Formula	Symmetry	Case	Functional	Remark	Result
Dy2Ni2Cd3	Cmmm	-	linear response in r²SCAN	-	electron-phonon coupling parameter λ_el-ph 0.39
BaSi(PO4)2	C2/m	-	r²SCAN0	-	static ε_r 7.6
SrMnAsF(1 0 2) surface	P4/nmm	-	r2SCAN	-	ionization potential 3.42 eV
SmTaN2	Pnma	-	r2SCAN	4f moments left out	net magnetization 0.00 Bohr magnetons per atom
Sc4Zr3O12	R3	temperature: 300	r2SCAN	-	κ_ph ∥ c (300 K, BTE, r2SCAN) 4.22 W/(m K)
half-Heusler ScPtSb(1 1 0) surface	-	-	r2SCAN	-	work function φ 3.90 eV
SrAu2SiSe4	C2221	carriers: electrons	HSE06	-	effective mass m* of electrons along the axis of smallest mass from the HSE06 hybrid functional 0.25 mₑ; effective mass m* of electrons along the axis of largest mass from the HSE06 hybrid functional 0.44 mₑ; assured conduction-band density of states effective mass at the HSE06 level 0.30 mₑ; n-type Fermi surface complexity factor N_v*K* from HSE06 1; assured electron Fermi-surface complexity factor N_v*K* at the HSE06 level 1; smallest HSE06 direct gap between the first and second conduction bands near the band edge 0.92 eV
Ag2RuF6	C2/m	-	HSE06	-	calculated bandgap energy 2.40 eV